DFT results

monoclinic ordered CdI1.25Br0.75 (Pm)
functional: MS-PBEl
calculated bandgap: 2.68 eV

tetragonal Ti2VMo5 (I4/mmm), neutral Ti on the Mo site (Ti_{Mo}) (next to 8 Mo), 32-atom cell, chemical potentials of the pure elements
functional: r2SCAN+D3(BJ)-ATM
formation enthalpy: 0.35 eV

orthorhombic rubidium permanganate (Pnma)
functional: HSE12s
calculated bandgap: 3.67 eV

rhombohedral La2Sc3 (11-20) (R-3m), d_slab = 6.8 Å
functional: PET-OMat-S (machine-learned potential)
E_surf: 0.92 J/m²

cubic Sc2Ir6B (Fm-3m), Ti-on-Sc substitution (Ti_{Sc}), site fraction 1/8
functional: r²SCAN
electronic DOS in a window of about ±0.4 eV centered on the Fermi energy: 0.396 states/eV per atom

monoclinic Sr2ScZrO6 (P21/c)
functional: PBEsol
remark: without LO-TO splitting
highest phonon wavenumber at q = 0 (without LO–TO splitting): 729 cm-1

trigonal Ba6Pt2Au (10-10) (P-31m), d_slab = 20.5 Å
functional: BEEF-vdW
remark: doubtful: it includes the strain energy of another functional's geometry
E_surf: 0.50 J/m²

rhombohedral Sn4Bi2P (10-11) (R-3m), d_slab = 3.7 Å
functional: HSE06
calculated bandgap: 0.00 eV

Th2N2S (P-3m1)
functional: PBEsol
calculated largest spacing between adjacent energy levels near the Fermi level: 1.283 eV
calculated energy of the lowest unoccupied state relative to the highest occupied state: 1.283 eV

tetragonal ordered Cd0.5Hg0.5S (100) (P-4m2), d_slab = 14.5 Å
functional: LDA
valence band maximum below the vacuum level: 5.76 eV

Ti2InN MAX phase, Br-on-N substitution (Br_{N}), site fraction 1/8
functional: SG4
substitution energy E_sub: 5.75 eV

monoclinic lutetia (100), d_slab = 4.5 Å
functional: PBEsol
electron affinity χ: 2.30 eV
expt.: Lu2O3 (Ia-3): electron affinity = 2 eV

AgNCO (P21/m), Se substituting for N, 1 in 12
functional: r2SCAN+D3(BJ)
substitution energy E_sub: 2.89 eV

monoclinic ZrAg5 (110) (C2/m), d_slab = 11.0 Å
functional: HISS
electronic DOS in a window of about ±0.2 eV centered on the Fermi energy: 0.393 states/eV per atom

hexagonal Mg3Pd2Ag3 (P-62m), Al-on-Mg substitution (Al_{Mg}), site fraction 1/9
functional: r2SCAN+rVV10
remark: doubtful: it includes the strain energy of another functional's geometry
substitution energy E_sub: -0.36 eV

PtTa2Se6, sheet
functional: r²SCAN
work function φ: 5.10 eV

monoclinic indium tantalate, Pt-on-In substitution (Pt_{In}), x_Pt = 12.5%
functional: r2SCAN+D3(BJ)-ATM
total spin magnetic moment of the cell: 1 μ_B
largest atomic spin magnetic moment: 0.572 μ_B

rhombohedral ordered Ta0.625Nb0.375C (R-3m)
functional: BEEF-vdW
remark: doubtful: it includes the strain energy of another functional's geometry
E_f: -0.62 eV/atom

monoclinic CsCuCdSeS (C2/m)
functional: PET-OMAD-S (machine-learned potential)
average volume per atom: 27.3 Å3/atom

monoclinic MnFe4CoNi2 (P2/m), neutral vacancy on the Fe sublattice (V_{Fe}) (next to 2 Co, 4 Fe, 2 Mn and 4 Ni), 32-site supercell
functional: PBEsol
remark: doubtful
mean outward relaxation of the nearest neighbours around the defect: -0.024 Å
max. displacement of host atoms: 0.049 Å

Hf2Ta2C3 (R3m)
functional: HSE06
calculated bandgap: 0.00 eV

tetragonal V5MoMn4 (101) (P4/mmm), d_slab = 11.3 Å
functional: r²SCAN
mean NN distance: 2.399 Å
film thickness (nucleus to nucleus): 10.57 Å
shortest interatomic contact: 2.273 Å

monoclinic Pt2AgSe4 (P2/m), P-on-Se substitution (P_{Se}) (next to 1 Ag and 3 Pt), site fraction 1/16
functional: mBEEF
remark: doubtful: it includes the strain energy of another functional's geometry
substitution energy E_sub: 0.48 eV

rhombohedral Hf3NbAl8 (R3m), neutral vacancy on the Hf sublattice (V_{Hf}) (next to 12 Al and 4 Hf), 48-site supercell
functional: SG4
electronic DOS in a window of about ±0.4 eV centered on the Fermi energy: 0.432 states/eV per atom

PtAl4Si (P4/mmm)
functional: HSE06
electronic DOS in a window of about ±0.4 eV centered on the Fermi energy: 0.232 states/eV per atom

tetragonal NbRhCoGa (I-4m2), Sn-on-Ga substitution (Sn_{Ga}), x_Sn = 12.5%
functional: PBEsol
electronic DOS in a window of about ±0.4 eV centered on the Fermi energy: 0.617 states/eV per atom

rhombohedral PtPd4Se8 (R-3m), neutral vacancy on the Pd sublattice (V_{Pd}) (site 2 of 2), 52-site supercell
functional: HSE06
electronic DOS in a window of about ±0.4 eV centered on the Fermi energy: 0.284 states/eV per atom

orthorhombic silicon monotelluride (Cmc21), S-on-Te substitution (S_{Te}), x_S = 12.5%
functional: r2SCAN+D3(BJ)
cell length a: 3.759 Å
b lattice parameter: 14.79 Å
lattice parameter c: 4.040 Å
average distance from the impurity site to the 2 nearest atoms: 2.176 Å
per-atom volume change ΔV/V0: -2.009 %

SrLaPd2As2 (Imm2)
functional: r²SCAN
average distance from Sr to its 12 nearest neighbors: 3.283 Å

monoclinic strontium metavanadate (010) (C2/m), d_slab = 3.6 Å
functional: PBEsol+U
remark: doubtful: it includes the strain energy of another functional's geometry
E_surf: 0.50 J/m²

triclinic ordered ZnS0.25Te0.75 (P1), neutral vacancy on the Te sublattice (V_{Te}) (site 2 of 3), 32-atom cell, chemical potentials of the pure elements
functional: PBEsol+D3(BJ)
remark: doubtful: it includes the strain energy of another functional's geometry
formation enthalpy: 3.40 eV

orthorhombic ordered W0.5Mo0.5C (Imm2)
functional: HSE06
electronic DOS in a window of about ±0.2 eV centered on the Fermi energy: 0.130 states/eV per atom